Computed values

| compound | space group | case | functional | result |
|---|---|---|---|---|
| RhPdZnGa | P4mm, no. 99 | point defect Rh_Ga (q = 0), supercell size: 32 atoms | r²SCAN+D3(BJ)-ATM | density of states N(E) averaged over approximately EF ± 0.4 eV 0.338 states/eV per atom |
| Sc2Rh5B2Si | P4/mbm | - | rMS-RPBEl | density of states N(E) averaged over approximately EF ± 0.4 eV 0.249 states/eV per atom |
| A15 V3Pd | - | point defect Ca_V, 1/24 substitution | r²SCAN | density of states N(E) averaged over approximately EF ± 0.4 eV 1.166 states/eV per atom |
| CuAuLi8 | I41/a, no. 88 | - | r²SCAN+SOC | density of states N(E) averaged over approximately EF ± 0.4 eV 0.338 states/eV per atom; energy of mixing ΔE_mix (reference states: AuLi4 and CuLi4, both in space group I4/m) 0.412 meV/atom |